DFT results

formula & space group & system & theory & remark & result & lab value \\
\hline
AlCuPt2 & No. 123 & - & DFT-PBEsol & - & density of states within about 0.2 eV of the Fermi level 0.195 states/eV per atom; mean Fermi velocity 5.790 10⁵ m/s & - \\
Cu6GaBi & P-6m2 & - & DFT-PBE & - & density of states within about 0.2 eV of the Fermi level 0.308 states/eV per atom & - \\
Ti2CSe2 & No. 139 & pressurized to 6 GPa & PBE+D3(BJ) & doubtful & density of states within about 0.2 eV of the Fermi level 0.384 states/eV per atom & - \\
Co2FeMn & No. 10 & - & DFT-PBEsol & doubtful & density of states within about 0.2 eV of the Fermi level 1.290 states/eV per atom & - \\
TiZr & No. 164 & - & DFT-PBE & - & density of states within about 0.2 eV of the Fermi level 1.032 states/eV per atom; mean Fermi velocity 2.507 10⁵ m/s & - \\
TiNbGe4 & F222 & at 20 GPa & DFT-PBE & - & density of states within about 0.2 eV of the Fermi level 0.283 states/eV per atom & - \\
Al3Co4Si & No. 146 & ε_biax = +1.6% in the (0001) plane, all other strains zero & DFT (LDA) & - & density of states within about 0.2 eV of the Fermi level 0.863 states/eV per atom; spin polarisation near the Fermi level -20.27 %; largest spin moment on one atom 0.546 μB & - \\
TiNiSi2 & P4/mmm & +1% biaxial strain in the (001) plane & DFT-PBE & - & density of states within about 0.2 eV of the Fermi level 0.476 states/eV per atom; mean Fermi velocity 4.263 10⁵ m/s; energy relative to the unstrained cell 1.985 meV/atom; mean in-plane stress, positive in tension 2.573 GPa & - \\
YAg2 & No. 227 & cell parameters taken from Li2Y & DFT (r2SCAN) & - & density of states within about 0.2 eV of the Fermi level 0.786 states/eV per atom; shear modulus (Hill average) 12.66 GPa; Young's modulus (Hill average) 34.38 GPa; elastic constant C11 60.38 GPa; elastic constant C12 30.21 GPa; elastic constant C44 11.26 GPa & - \\
AlMnLa2O6 & No. 123 & pressurized to 4 GPa & DFT-PBEsol & - & density of states within about 0.2 eV of the Fermi level 0.204 states/eV per atom; spin polarisation near the Fermi level 64.92 % & - \\
1T-iron dichloride & - & - & DFT (r2SCAN) & - & density of states within about 0.2 eV of the Fermi level 0.666 states/eV per atom; mean Fermi velocity 1.728 10⁵ m/s; spin polarisation near the Fermi level -100 %; largest spin moment on one atom 3.599 μB & FeCl2 (hexagonal, R-3m): ordered moment = 4.4 μB (for Fe, neutron diffraction) \\
Os2ThSi2 & No. 139 & +3% [001] uniaxial strain & DFT (r2SCAN) & - & density of states within about 0.2 eV of the Fermi level 0.525 states/eV per atom; energy relative to the unstrained cell 10.35 meV/atom; uniaxial stress, positive in tension 5.971 GPa & - \\